NdGaO3 (space group Pnma) was studied in r²SCAN+D3 (remark: the highest polar mode's), where its ωTO(Γ) equals 609 cm⁻¹.
Within revPBE+D3, trippkeite (copper(II) metaarsenite) (remark: the highest polar mode's) is found to have an ωTO(Γ) of 712 cm⁻¹.
Experiment gives BAs (F-43m) a zone-centre TO phonon of 695 cm⁻¹ (zinc blende, Raman scattering). cubic boron arsenide (space group F4̄3m, No. 216) was studied in HSE06+D3, where its ωTO(Γ) equals 739 cm⁻¹.
In the lab, SiC (F-43m) shows a zone-centre TO phonon of 796 cm⁻¹ (3C, bulk value). Within revPBE+D3, β-silicon carbide is found to have an ωTO(Γ) of 807 cm⁻¹.
kyawthuite (bismuth antimonate) (space group C2/c, No. 15) was studied in r²SCAN0 (remark: the highest polar mode's), where its ωTO(Γ) equals 750 cm⁻¹.
Within PBE0, hausmannite (trimanganese tetraoxide) (remark: the highest polar mode's) is found to have an ωTO(Γ) of 611 cm⁻¹.
In experiments on InP (F-43m), the zone-centre TO phonon is 9.11 THz (cubic). Within PBEsol, zinc-blende indium phosphide is found to have an ωTO(Γ) of 296 cm⁻¹.
cubic barium zirconate (space group Pm3̄m, No. 221) was studied in vdW-DF3-opt2 (remark: the highest polar mode's), where its ωTO(Γ) equals 504 cm⁻¹.